Calculated properties

We ran DFT (r2SCAN) on YNbSi (space group I4/mmm) and found that its plasma frequency is 3.49 eV, its rms Fermi velocity ⟨v_F²⟩^(1/2) is 3.88 ×10⁵ m/s, its ρλ is 17.1 ×10⁻¹⁶ Ω m², its minimum unscreened plasma frequency is 2.10 eV, its plasma frequency along the direction where it is highest is 4.01 eV and its ρ0λ along the best axis is 13.5 ×10⁻¹⁶ Ω m².
We ran DFT (r2SCAN) on CaPd5P (space group P4/mmm) and found that its plasma frequency is 3.95 eV, its rms Fermi velocity ⟨v_F²⟩^(1/2) is 6.57 ×10⁵ m/s, its ρλ is 21.7 ×10⁻¹⁶ Ω m², its minimum unscreened plasma frequency is 3.80 eV, its plasma frequency along the direction where it is highest is 4.25 eV and its ρ0λ along the best axis is 17.9 ×10⁻¹⁶ Ω m².
When YPd₉Au₂ (space group P4/mmm) is calculated with DFT (r2SCAN), the plasma frequency is 4.23 eV, the rms Fermi velocity ⟨v_F²⟩^(1/2) is 3.47 ×10⁵ m/s, the ρλ is 12.2 ×10⁻¹⁶ Ω m², the minimum unscreened plasma frequency is 3.89 eV, the plasma frequency along the direction where it is highest is 4.39 eV and the ρ0λ along the best axis is 11.8 ×10⁻¹⁶ Ω m².
We ran DFT (r2SCAN) on Ba₂CaCu₂ (space group P4/mbm) and found that its plasma frequency is 2.40 eV, its rms Fermi velocity ⟨v_F²⟩^(1/2) is 3.64 ×10⁵ m/s, its ρλ is 32.2 ×10⁻¹⁶ Ω m², its minimum unscreened plasma frequency is 2.37 eV, its plasma frequency along the direction where it is highest is 2.41 eV and its ρ0λ along the best axis is 31.6 ×10⁻¹⁶ Ω m².
We ran r2SCAN+rVV10 on InGe₂SbTe₅ (space group P3m1) and found that its plasma frequency is 1.59 eV, its rms Fermi velocity ⟨v_F²⟩^(1/2) is 2.87 ×10⁵ m/s, its ρλ is 59.3 ×10⁻¹⁶ Ω m², its minimum unscreened plasma frequency is 1.48 eV, its plasma frequency along the direction where it is highest is 1.63 eV and its ρ0λ along the best axis is 57.2 ×10⁻¹⁶ Ω m².
When SrPdCuP2 (space group I-4m2) is calculated with DFT (r2SCAN), the plasma frequency is 4.36 eV, the rms Fermi velocity ⟨v_F²⟩^(1/2) is 7.40 ×10⁵ m/s, the ρλ is 19.2 ×10⁻¹⁶ Ω m², the minimum unscreened plasma frequency is 4.29 eV, the plasma frequency along the direction where it is highest is 4.49 eV and the ρ0λ along the best axis is 17.9 ×10⁻¹⁶ Ω m².
We ran DFT (r2SCAN) on Y₅MgSe₆ (space group C2/m) and found that its plasma frequency is 3.30 eV, its rms Fermi velocity ⟨v_F²⟩^(1/2) is 4.91 ×10⁵ m/s, its ρλ is 24.5 ×10⁻¹⁶ Ω m², its minimum unscreened plasma frequency is 2.78 eV, its plasma frequency along the direction where it is highest is 3.86 eV and its ρ0λ along the best axis is 19.2 ×10⁻¹⁶ Ω m².
When La₃Rh₃Bi₄ (space group I4̄3d) is calculated with r2SCAN+rVV10, the plasma frequency is 0.90 eV, the rms Fermi velocity ⟨v_F²⟩^(1/2) is 1.24 ×10⁵ m/s and the ρλ is 81.6 ×10⁻¹⁶ Ω m².
When Nb₆MoZn (space group I4/mmm) is calculated with DFT (r2SCAN), the plasma frequency is 4.81 eV, the rms Fermi velocity ⟨v_F²⟩^(1/2) is 3.65 ×10⁵ m/s, the ρλ is 8.71 ×10⁻¹⁶ Ω m², the minimum unscreened plasma frequency is 4.20 eV, the plasma frequency along the direction where it is highest is 5.08 eV and the ρ0λ along the best axis is 7.97 ×10⁻¹⁶ Ω m².
We ran DFT (r2SCAN) on SrAu₃Zn₂ (space group P6/mmm) and found that its plasma frequency is 6.55 eV, its rms Fermi velocity ⟨v_F²⟩^(1/2) is 10.3 ×10⁵ m/s, its ρλ is 12.5 ×10⁻¹⁶ Ω m², its minimum unscreened plasma frequency is 5.43 eV, its plasma frequency along the direction where it is highest is 8.34 eV and its ρ0λ along the best axis is 8.25 ×10⁻¹⁶ Ω m².
When Sr₃Ir₄Ge₄ (space group I4̄3m) is calculated with DFT (r2SCAN), the plasma frequency is 2.14 eV, the rms Fermi velocity ⟨v_F²⟩^(1/2) is 2.24 ×10⁵ m/s and the ρλ is 30.6 ×10⁻¹⁶ Ω m².
When Sc4PTe2S (space group P2/m) is calculated with DFT (r2SCAN), the plasma frequency is 3.16 eV, the rms Fermi velocity ⟨v_F²⟩^(1/2) is 4.33 ×10⁵ m/s, the ρλ is 22.5 ×10⁻¹⁶ Ω m², the minimum unscreened plasma frequency is 1.91 eV, the plasma frequency along the direction where it is highest is 3.75 eV and the ρ0λ along the best axis is 16.5 ×10⁻¹⁶ Ω m².
When NbIr₃Ga₂ (space group P4/mmm) is calculated with DFT (r2SCAN), the plasma frequency is 6.02 eV, the rms Fermi velocity ⟨v_F²⟩^(1/2) is 8.55 ×10⁵ m/s, the ρλ is 12.0 ×10⁻¹⁶ Ω m², the minimum unscreened plasma frequency is 5.86 eV, the plasma frequency along the direction where it is highest is 6.10 eV and the ρ0λ along the best axis is 11.1 ×10⁻¹⁶ Ω m².
We ran DFT (r2SCAN) on Y₂Ti₂Fe₁₅ (space group R3̄m) and found that its plasma frequency is 3.00 eV, its rms Fermi velocity ⟨v_F²⟩^(1/2) is 3.29 ×10⁵ m/s, its ρλ is 21.4 ×10⁻¹⁶ Ω m², its minimum unscreened plasma frequency is 2.90 eV, its plasma frequency along the direction where it is highest is 3.18 eV and its ρ0λ along the best axis is 19.1 ×10⁻¹⁶ Ω m².
When Sr₂AgAu₃Sb₄ (space group P4̄m2) is calculated with r2SCAN+rVV10, the plasma frequency is 4.14 eV, the rms Fermi velocity ⟨v_F²⟩^(1/2) is 7.58 ×10⁵ m/s, the ρλ is 23.8 ×10⁻¹⁶ Ω m², the minimum unscreened plasma frequency is 2.35 eV, the plasma frequency along the direction where it is highest is 4.78 eV and the ρ0λ along the best axis is 18.2 ×10⁻¹⁶ Ω m².
We ran DFT (r2SCAN) on Mg3Rh2Si3 (space group Pnma) and found that its plasma frequency is 2.90 eV, its rms Fermi velocity ⟨v_F²⟩^(1/2) is 3.74 ×10⁵ m/s, its ρλ is 23.6 ×10⁻¹⁶ Ω m², its minimum unscreened plasma frequency is 2.63 eV, its plasma frequency along the direction where it is highest is 3.15 eV and its ρ0λ along the best axis is 21.0 ×10⁻¹⁶ Ω m².
We ran DFT (r2SCAN) on Mg₁₇Al₁₁Sn (space group Cm) and found that its plasma frequency is 4.04 eV, its rms Fermi velocity ⟨v_F²⟩^(1/2) is 6.57 ×10⁵ m/s, its ρλ is 21.8 ×10⁻¹⁶ Ω m², its minimum unscreened plasma frequency is 4.01 eV, its plasma frequency along the direction where it is highest is 4.07 eV and its ρ0λ along the best axis is 21.4 ×10⁻¹⁶ Ω m².
We ran DFT (r2SCAN) on LaNiZn (space group C2/m) and found that its plasma frequency is 3.87 eV, its rms Fermi velocity ⟨v_F²⟩^(1/2) is 4.28 ×10⁵ m/s, its ρλ is 15.2 ×10⁻¹⁶ Ω m², its minimum unscreened plasma frequency is 2.81 eV, its plasma frequency along the direction where it is highest is 4.81 eV and its ρ0λ along the best axis is 10.5 ×10⁻¹⁶ Ω m².
We ran DFT (r2SCAN) on Rh₂PdCu₉ (space group P4/mmm) and found that its plasma frequency is 4.96 eV, its rms Fermi velocity ⟨v_F²⟩^(1/2) is 3.94 ×10⁵ m/s, its ρλ is 8.93 ×10⁻¹⁶ Ω m², its minimum unscreened plasma frequency is 4.94 eV, its plasma frequency along the direction where it is highest is 4.97 eV and its ρ0λ along the best axis is 8.93 ×10⁻¹⁶ Ω m².
When Sc₇P₃ (space group P6₃mc) is calculated with DFT (r2SCAN), the plasma frequency is 1.16 eV, the rms Fermi velocity ⟨v_F²⟩^(1/2) is 1.35 ×10⁵ m/s, the ρλ is 54.3 ×10⁻¹⁶ Ω m², the minimum unscreened plasma frequency is 0.88 eV, the plasma frequency along the direction where it is highest is 1.59 eV and the ρ0λ along the best axis is 30.9 ×10⁻¹⁶ Ω m².
When WRh₃ (space group Pmmn) is calculated with DFT (r2SCAN), the plasma frequency is 3.97 eV, the rms Fermi velocity ⟨v_F²⟩^(1/2) is 3.11 ×10⁵ m/s, the ρλ is 10.8 ×10⁻¹⁶ Ω m², the minimum unscreened plasma frequency is 3.76 eV, the plasma frequency along the direction where it is highest is 4.25 eV and the ρ0λ along the best axis is 9.94 ×10⁻¹⁶ Ω m².
When Hf₂AuZn₁₆ (space group R3m) is calculated with DFT (r2SCAN), the plasma frequency is 3.97 eV, the rms Fermi velocity ⟨v_F²⟩^(1/2) is 6.49 ×10⁵ m/s, the ρλ is 21.1 ×10⁻¹⁶ Ω m², the minimum unscreened plasma frequency is 3.95 eV, the plasma frequency along the direction where it is highest is 4.02 eV and the ρ0λ along the best axis is 20.9 ×10⁻¹⁶ Ω m².
We ran r2SCAN+U+rVV10 on K₃NaMn₂Cl₉ (space group P3̄m1) and found that its plasma frequency is 0.84 eV, its rms Fermi velocity ⟨v_F²⟩^(1/2) is 2.32 ×10⁵ m/s, its ρλ is 166 ×10⁻¹⁶ Ω m², its minimum unscreened plasma frequency is 0.50 eV, its plasma frequency along the direction where it is highest is 0.97 eV and its ρ0λ along the best axis is 129 ×10⁻¹⁶ Ω m².
We ran DFT (r2SCAN) on LaNi₄Ge₂ (space group R3̄m) and found that its plasma frequency is 4.19 eV, its rms Fermi velocity ⟨v_F²⟩^(1/2) is 3.68 ×10⁵ m/s, its ρλ is 11.3 ×10⁻¹⁶ Ω m², its minimum unscreened plasma frequency is 2.85 eV, its plasma frequency along the direction where it is highest is 4.72 eV and its ρ0λ along the best axis is 9.30 ×10⁻¹⁶ Ω m².